Computed values

HgBeO2 (P21) was studied in r²SCAN+rVV10, where its ΔE<sub>f</sub> equals -1.6 eV per atom.
trigonal ScGaSb<sub>2</sub> (scandium gallium antimonide) (P3m1, No. 156) was studied in r²SCAN+rVV10, where its ΔE<sub>f</sub> equals -0.4 eV per atom.
Within r²SCAN+rVV10, monoclinic Pd<sub>2</sub>SeS (P2<sub>1</sub>/c, No. 14) is found to have a ΔE<sub>f</sub> of -0.4 eV per atom.
orthorhombic Ni<sub>2</sub>Ga<sub>2</sub>O<sub>5</sub> (nickel gallium oxide) (Cmcm, No. 63) was studied in r²SCAN+U, where its ΔE<sub>f</sub> equals -1.8 eV per atom.
Within r²SCAN, hexagonal Hf<sub>6</sub>WSb<sub>2</sub> (hafnium tungsten antimonide) (P-62m, No. 189) is found to have a ΔE<sub>f</sub> of -0.3 eV per atom.
Within r²SCAN+U, monoclinic La<sub>2</sub>NiMnO<sub>6</sub> (lanthanum nickel manganese oxide) (Cc, No. 9) is found to have a ΔE<sub>f</sub> of -2.8 eV per atom.
orthorhombic GeTeSe (I2<sub>1</sub>2<sub>1</sub>2<sub>1</sub>, No. 24) was studied in r²SCAN+rVV10, where its ΔE<sub>f</sub> equals -0.2 eV per atom.
Within r²SCAN, monoclinic Hf<sub>6</sub>Ge (hafnium germanide) (C2/m, No. 12) is found to have a ΔE<sub>f</sub> of -0.3 eV per atom.
Within r²SCAN, rhombohedral Ca<sub>3</sub>CSe (R3c, No. 161) is found to have a ΔE<sub>f</sub> of -0.8 eV per atom.
triclinic Hg<sub>2</sub>OS (P1, No. 1) was studied in r²SCAN+rVV10, where its ΔE<sub>f</sub> equals -0.5 eV per atom.
Within r²SCAN+rVV10, triclinic BiAlSe<sub>2</sub>F<sub>4</sub> (P-1, No. 2) is found to have a ΔE<sub>f</sub> of -2.4 eV per atom.
Within r²SCAN, monoclinic K<sub>8</sub>Ag<sub>2</sub>WS<sub>8</sub> (potassium silver tungsten sulfide) (C2, No. 5) is found to have a ΔE<sub>f</sub> of -1.1 eV per atom.